Simulation summary

Ti2Ta2Ru3Cu(11-20) surface (#160), 8.7 Å film by DFT-HSE06 (remark: doubtful: it includes the strain energy of another functional's geometry) -> surface energy 2.4 J/m²
Ir8Cu(100) surface (#139), 8.1 Å film by r²SCAN+SOC (remark: doubtful: it includes the strain energy of another functional's geometry) -> surface energy 3.0 J/m²
ordered In0.2Ga0.6Al0.2P(010) surface (#8), 3.9 Å film by DFT-HSE06 -> surface energy 0.6 J/m²
Au8ZnAl2(001) surface (#2), 13.2 Å film by PET-OMAD-S (machine-learned potential) -> surface energy 0.9 J/m²